Calculated properties

We ran LAK with a full core hole on r2SCAN geometries on an O atom (of a hydroxyl; neighbours Ga at 1.92 Å (which has 4 O), Zn at 2.09 Å (4 O), Zn at 2.14 Å (4 O); H at 1.004 Å; 1.0 Å from the defect) at interstitial H (charge +1; as a hydroxyl; nearest metals Ga at 2.5 Å, Zn at 2.5 Å, Zn at 2.5 Å, Zn at 2.6 Å and Zn at 2.9 Å) in a-InGaZnO (In:Ga:Zn = 1:1:4) (spectral broadening 1 eV, measured ZnO peak used as the energy calibration standard) (remark: such values missed their lab check; a learned potential made the glass) and found that its onset of the O K-edge absorption (where the cross-section reaches 0.25 Mb) is 534.27 eV, its centroid of the O K-edge absorption (over 528 to 548 eV) is 539.34 eV, its peak energy of the O K-edge absorption (1st of 2 peaks) is 537.7 eV and its peak energy of the O K-edge absorption (2nd of 2 peaks) is 539.7 eV.